Crystal & System & Theory & Remark & Result \\
\hline
near-interface V_O–H complex for HfO$_{2}$/SiO$_{2}$ on Si(001) in model 2 & in amorphous SiO$_{2}$, 2.6 Å from interface 1, where the upper (001) face of Si meets SiO$_{2}$ & TASK & one site in one model; the same calculation in HSE06 missed its lab check & (+1/0) charge transition level above the Si VBM 0.01 eV; (0/-1) charge transition level above the Si VBM 0.99 eV \\
W-for-Si substitution near the Si$_{4}$O$_{5}$N$_{2}$/Si(001) interface & a-Si$_{4}$O$_{5}$N$_{2}$ side, 1.4 Å from interface 2, local coordination 1 N + 3 O & r2SCAN & one site in one model; includes a wider rearrangement of the stack; its rebonding leaves an atom further out short of a bond; the same calculation in HSE06 missed its lab check & (0/-1) charge transition level above the Si VBM 0.40 eV \\
O vacancy near the nitrided SiO$_{2}$/Si(110) interface & a-SiO$_{2}$ side, 3.4 Å from interface 1, site with 2 Si nearest neighbors & HISS & one site in one model; one charge is only metastable; the same calculation in HSE06 missed its lab check & (+2/0) charge transition level above the Si VBM -0.53 eV; (+1/0) charge transition level above the Si VBM -1.27 eV \\
an N vacancy near the interface of Si3N4 on Si(111) & 0.8 Å into the amorphous Si3N4 from interface 1, at a site bonded to 3 Si & r2SCAN & one site in one model; a metastable level in HSE06; the same calculation in HSE06 missed its lab check & (0/-1) charge transition level above the Si VBM 0.75 eV \\
an N dangling bond (backed by two Si) with O in place of the N near the interface of Si2N2O on Si(001) & 0.4 Å into the amorphous Si2N2O from interface 1 & TASK & one site in one model; a metastable level in HSE06; the same calculation in HSE06 missed its lab check & (+2/+1) charge transition level above the Si VBM 0.31 eV \\